Calculated properties

1. BiSbTe$_3$ in Cc: revTPSS formation energy -0.1 eV per atom
2. Ca$_4$Ir$_4$Si$_3$Ge in R3: GGA-PBEsol formation energy -0.6 eV per atom
3. V$_2$W$_4$C$_3$N$_3$ in P3m1: GGA-PBEsol formation energy -0.5 eV per atom
4. Ta$_2$Cu$_3$ in I4/mmm: GGA-PBEsol formation energy 0.1 eV per atom
5. HfZrPd$_{12}$In$_2$ in I4/mmm: MACE-MPA-0 (machine-learned potential) formation energy -0.7 eV per atom
6. Cd$_2$Zn$_2$Se$_3$Te in P3m1: GGA-PBEsol formation energy -0.5 eV per atom
7. TiCu$_4$Al$_3$ in P4/mmm: GGA-PBEsol formation energy -0.2 eV per atom
8. CaB$_2$Se$_4$ in I4/m: MS2 formation energy -0.7 eV per atom
9. Co$_2$MnPd in P4/nmm: HSE (remark: doubtful: it includes the strain energy of another functional's geometry) formation energy 0.0 eV per atom
10. Ag$_2$AlBO$_4$ in I$\bar{4}$: SevenNet-l3i5 (machine-learned potential) formation energy -1.7 eV per atom
11. Cr$_3$Au in Cmmm: MS-PBEl (remark: not the ground state; doubtful: it includes the strain energy of another functional's geometry) formation energy 0.4 eV per atom
12. GdScCu$_4$ in Pmna: HSE (remark: doubtful: it includes the strain energy of another functional's geometry) formation energy -0.2 eV per atom
13. HfNb$_2$TiO$_8$ in P2/m: vdW-DF2 (remark: doubtful: it includes the strain energy of another functional's geometry) formation energy -3.3 eV per atom
14. LaTiNi$_2$Ge$_2$ in P$\bar{3}$m1: r²SCAN formation energy -0.8 eV per atom
15. WIr$_2$Co in Amm2: GGA-PBEsol formation energy -0.3 eV per atom
16. ScAgHfSe$_4$ in Imma: r²SCAN formation energy -1.4 eV per atom